Calculated properties

| compound | space group | method | density of states at the Fermi level [per eV per atom] |
|---|---|---|---|
| La2Pt4AgP3 | P-4m2 | r2SCAN | 0.50 |
| ScVFe | Imma | r2SCAN | 0.51 |
| Ag4AuZn4 | I4/mmm | r2SCAN | 0.26 |
| La3MgPt | C2/m | r2SCAN | 0.90 |